Simulation summary

When SnGe(0001) [R-3m] (hydrogen-terminated film, 7.1 Å thick) is calculated with r2SCAN, the ionisation energy is 4.7 eV. When MgCaSr2F8 [I4/mmm] is calculated with PBEsol, the static dielectric constant κ is 13. When a freestanding sheet of ReNa2I6 [R-3] (1-layer) is calculated with PBE0@PBE, the total magnetic moment per atom is 0.3 Bohr magnetons per atom. We ran PBE on rosiaite-type SrSb2O6(11-20) (film 8.1 angstroms in thickness) and found that its avg. NN distance rNN is 2.018 Å, its film thickness measured between the outermost atomic centers is 7.381 Å and its min. internuclear distance is 1.861 Å. We ran r2SCAN on the point defect Cu_Co (site 1 of 2) in Co2Si [Pnma] (substituted fraction x = 1/16) and found that its energy of substitution is 0.5 eV. When hcp Rh(11-20) (film 6.8 angstroms in thickness) is calculated with PBEsol (remark: doubtful: it includes the strain energy of another functional's geometry), the E_surf is 2.8 J m⁻². When the point defect Ti_Zr (site 3 of 3) in ZrHfN2 [P3m1] (16.7% Ti doping) is calculated with WC, the DOS near EF (about ±0.4 eV) is 0.339 states/eV per atom. We ran r2SCAN on VF3 [R-3c] and found that its largest local spin magnetic moment μ_spin is 1.883 Bohr magnetons. We ran PBEsol on Sn3SiGe2 [Imm2] and found that its volume per atom is 28 Å3/atom. When a neutral Ag vacancy (site 1 of 4) in Ag2BiO3 [Pc] (24-atom cell, from the pure elements) is calculated with PBE (remark: doubtful: it includes the strain energy of another functional's geometry), the ΔEf is 0.6 eV. We ran HSE06@PBE on ZnTl2GeSe4(100) [I-42m] (film 4.0 angstroms in thickness) and found that its conduction band minimum below the vacuum level is 4.5 eV. When a freestanding sheet of ScCuAsCl [R3m] (2-layer-thick film) is calculated with LDA, the cleavage energy is 0.2 J m⁻². We ran PBEsol on Zn substituting for Au (site 2 of 2) in Au3Cu3Sn2 [Amm2] (8.33% Zn) and found that its DOS near EF (about ±0.4 eV) is 0.288 states/eV per atom. When SnNiLaH2(11-20) [P63/mmc] (film 8.9 angstroms in thickness) is calculated with PBE, the DOS near EF (about ±0.2 eV) is 0.543 states/eV per atom. When the neutral point defect P_Al (next to 3 As and 1 P) in Al2PAs [P3m1] (biaxially strained by +1.2% in the (0001) plane, supercell of 36 atoms, pure-element chemical potentials) is calculated with MACE-MPA-0 (machine-learned potential), the ΔEf is 1.9 eV. We ran WC on NiHfSi2(100) [Pmn21] (film 7.7 angstroms in thickness) and found that its E_vac − EF is 4.0 eV.